{"formula": "ordered SnS₀.₂Se₀.₈", "sg": "R3̄m", "case": "+0.5% equibiaxial strain in (0001)", "xc": "DFT (PBEsol)", "ε_⊥ (normal to the (0001) plane) [%]": -0.525}